Within PBEsol, a (100)-oriented surface of Hf4CP4 in I4/mmm, tetragonal (4.5 Å film) is found to have a mean nearest-neighbour (NN) spacing of 2.352 angstrom, a vertical distance between the film's topmost and bottommost nuclei of 2.822 angstrom and a closest atom–atom distance of 1.996 angstrom.
Within r2SCAN, a silicon-for-indium substitution (Si_In) in silver indium sulfide (AgInS2) in P3m1, trigonal (1 in 9) is found to have a D(E) averaged from about 0.4 eV below to about 0.4 eV above EF of 0.148 states/eV per atom.
Within PBE+D2, a 2D form of 2H-SnS2 (1 layer) is found to have a computed bandgap of 1.56 eV. As measured, SnS2 (P-3m1) has a band gap of 2.27 eV (monolayer).
Within HSE06@PBE, a 2D form of In2TeSe in R3m, rhombohedral (1 layer) (remark: doubtful) is found to have an ionization energy of 5.68 eV.
Within SCAN, a (11-20)-oriented surface of Ti2SiGe in P-6m2, hexagonal (7.0 Å film) is found to have an E_vac − EF of 3.46 eV.
A (110)-oriented surface of B1 ZnO (6.1 Å film) was studied in PBE (remark: doubtful: the gap is so narrow that the bands may be crossed or inverted), where its computed bandgap equals 0.04 eV. When bulk ZnO (phase not stated) is measured, the band gap is 3.2 eV (near room temperature).
Within r²SCAN+rVV10, ilmenite LiNbO3 is found to have a computed bandgap of 4.40 eV. In the lab, LiNbO3 (R3c) shows an optical gap of 3.78 eV.
Within LDA, FeNiAs4 in R-3m (remark: doubtful: it includes the strain energy of another functional's geometry) is found to have a formation energy from the elements of -0.06 eV per atom.
Within HSE06, gallium aluminum antimonide (GaAl2Sb3) in P3m1, trigonal is found to have a computed bandgap of 1.28 eV.
A (0001)-oriented surface of hcp Lu (10.7 Å film) was studied in r²SCAN+SOC (remark: doubtful: it includes the strain energy of another functional's geometry), where its surface energy γ equals 1.31 J m⁻².
A phosphorus-for-sulfur substitution (P_S) in a sheet of indium sulfide (InS) (25% P) was studied in r2SCAN (remark: doubtful: the moment doesn't fit the electron count, so bands are partly filled on this k-mesh), where its computed maximum bandgap in the neighbourhood of the Fermi energy equals 1.022 eV and its computed E_LUMO − E_HOMO equals 0.000 eV.
Pd2HgTe3 in P-3m1 was studied in PW91, where its computed bandgap equals 0.00 eV.